Computed values

r²SCAN-D4/SMD//B3LYP-D4 gives aqueous Si–N cleavage of the Si(NH$_2$)(OH)$_2$-NH$_2$ cluster model of SiN_x with water as the reactant and H$_3$PO$_4$ as the promoter (with 3 extra explicit water molecules and 1 M etchant, via an associative route) (remark: this method missed its lab check) a Gibbs free energy of TS2 (2 H transfers) relative to the separated reactants at 25 °C of -30.6 kJ/mol. hybrid DFT (HSE06) predicts that the Cu–Ca complex (Cu$_\text{i}$–Ca$_\text{Hf}$) in baddeleyite-type hafnium(IV) oxide (charge +2, spin 1/2, about C1 symmetry, nucleus: Hf with 7 O at 2.07 to 2.18 Å, 2.07 Å from the atom with the most spin) (remark: the isotropic part lacks core polarization) has an A$_{iso}$(¹⁷⁷Hf) of -21.9 MHz and a ¹⁷⁷Hf anisotropic hyperfine parameter b (A∥ = a + 2b) of 0.88 MHz.